Simulation summary

CuAu-type InGaAs₂, at p = 6 GPa by DFT (PBEsol) → volume change -7.832 %
InGaSb₂ in P3m1, at p = 1.5 GPa by DFT (PBEsol) → volume change -2.995 %
Pb2BiTaO6 in P4/mmm, at 12 GPa by DFT (PBE) → volume change -8.258 %
GaB₂N₂P in P3m1, at p = 4 GPa by DFT (PBEsol) → volume change -1.831 %